Simulation summary

rev-vdW-DF2 gives WOTe [P$\bar{6}$m2] (remark: doubtful: differences from other cells or methods may come from unequal k-meshes, smearings or other settings) a min. optical phonon freq. at Γ (imag. as negative) of 13.66 cm-1.
r2SCAN predicts that RuCaO$_2$Se [P4/mmm] (under 5 GPa) (remark: doubtful) has a net magnetic moment μ of 0.18 μB per atom.